Task: estimate the ωB97M-V//ωB97X-D3(BJ) result for the gas-phase ion-pair formation e⁻ + SnH2(NMe2) → SnH(NMe2)⁺ + H⁻ + e⁻ (remark: not checked against measurements).
Answer: minimum energy thermochemically required for the reaction at 0 K 8.45 eV

Task: estimate the LC-ωPBE-D3(BJ)/SMD//B3LYP-D4 result for the aqueous cleavage of the Si-Si bond of SiH2(OH)-SiH2SiH3 (a cluster model of silicon) by HF (3 further explicit waters, etchant at 1 mol/L, associative path) (remark: this method missed its lab check; the change with temperature is unreliable).
Answer: log10 of the reaction rate per bond in 1/s from the Eyring equation at 80 °C with 1 M etchant -2.5

Q: What does DD-r2SCAN give for an O-for-N substitution paired with an O-for-N substitution in β-N4Si3 (in its lowest form at each charge) (remark: not checked against measurements)?
A: The lowest eigenvalue of the elastic dipole tensor in charge state 0 (positive for lattice expansion) is 1.9 eV, the intermediate principal elastic dipole component, charge 0 (sign convention: positive = expansive) is 12.0 eV and the elastic dipole tensor, max. principal value (q = 0, > 0 for expansion) is 21.3 eV.

Task: estimate the TASK result for substitutional tungsten (W_In) with additional hydrogen near the a-HfO2/a-In3GaZn2O8 heterointerface (3.0 Å into the amorphous In3GaZn2O8 from interface 1) (remark: one site in one model; shallow levels aren't counted; the passivant doesn't stay bonded at the defect).
Answer: equilibrium trap charge state with EF at Ev of a-In3GaZn2O8 4 e and q at EF = E_CBM of amorphous In3GaZn2O8 1 e

Q: What does LAK on r2SCAN geometries give for a Zn atom (bonded to 5 O; to 4 O without the defect; 2.61 Å from the defect) at interstitial H (charge +1; as a hydroxyl; nearest metals Zn at 2.6 Å, Ga at 2.7 Å, Zn at 2.8 Å, Zn at 2.8 Å and In at 2.9 Å) in amorphous multicomponent oxide with In, Ga and Zn cations in a mole ratio of 5:1:6 (remark: such values missed their lab check; a learned potential made the glass)?
A: The ⁶⁷Zn quadrupolar coupling constant C_Q is -27.2 MHz.

Task: estimate the HSE06 (relaxed in HSE06) result for interstitial H in amorphous In-Ga oxide (In:Ga = 1:2) (180-atom sample no. 7) (remark: a learned potential made the glass; the activation energy is too high, to judge by measurements).
Answer: macroscopic migration barrier, highest saddle on the easiest long-range path minus deepest-site energy, q = +1 1.32 eV

Q: What does HSE give for a through-layer Se divacancy on neighbouring sites of the two faces of free-standing single-layer 1T-PtSe2 (remark: such values missed their lab check)?
A: The (+/0) thermodynamic transition level above the valence band edge is 0.46 eV, the (+/0) thermodynamic transition level below the conduction band edge is 1.52 eV, the charge-state transition energy E(+1/0) on the absolute vacuum scale is -5.68 eV, the (0/−) thermodynamic transition level above the valence band edge is 1.35 eV, the (0/−) thermodynamic transition level below the conduction band edge is 0.63 eV and the charge-state transition energy E(0/-1) on the absolute vacuum scale is -4.78 eV.

Task: estimate the detailed balance with unit sticking on rev-vdW-DF2 result for MoO2Br on Mo(111) (remark: this method missed its lab check on binding energies).
Answer: log₁₀ of the desorption rate coefficient in s⁻¹ at 200 °C -54.7, log₁₀ of the desorption rate coefficient in s⁻¹ at 300 °C -41.8 and log₁₀ of the desorption rate coefficient in s⁻¹ at 400 °C -32.8

Q: What does scalar-relativistic CCSD(T) give for an isolated pair of neutral He and Mo atoms (lowest electronic state found, relative to the separate atoms) (remark: not checked against measurements)?
A: The two-body interaction energy at 1.3 Å separation is 5.714 eV, the two-body interaction energy at 1.4 Å separation is 3.963 eV, the two-body interaction energy at 1.5 Å separation is 2.897 eV, the two-body interaction energy at 1.6 Å separation is 2.041 eV, the two-body interaction energy at 1.8 Å separation is 1.084 eV and the two-body interaction energy at 2 Å separation is 0.639 eV.

Q: What does RPBE//rev-vdW-DF2 give for the reaction Si2H6* → SiH3SiH2* + H* on Si-terminated CoSi2(111) precovered with 3.6 CO per nm² (1.12 nm² cell)?
A: The Ea of the reverse step, with the products adsorbed apart as the reference is 1.09 eV and the Ea,app (from the gas-phase reactant) is 1.06 eV.

Task: estimate the rev-vdW-DF2 result for SiH2OC(CH3)(CHC(CH3)(O)) adsorbed on Ir(111) (remark: a pose with a barely broken bond is lower; some starts fell apart, so it may be short-lived).
Answer: net Bader charge of the adsorbate 0.09 e, adsorbate-induced work function change, one adsorbate per 1.03 nm² -1.26 eV and wavenumber of the stiffest harmonic adsorbate mode 3056 1/cm

Q: What does dielectric-dependent r2SCAN hybrid on r2SCAN geometries give for the TSD with Burgers vector 1c in hexagonal GaN (P63mc) (Burgers vector [0001], line along [0001], lowest core structure found, dipole array with cores 18 Å apart) (remark: the same calculation in HSE06 missed its lab check)?
A: The E_HOMO − E_VBM(bulk), with bulk Eg = 3.7 eV is 1.11 eV and the energy of the lowest empty state with respect to the top of the bulk valence band, at a bulk energy gap of 3.7 eV is 3.55 eV.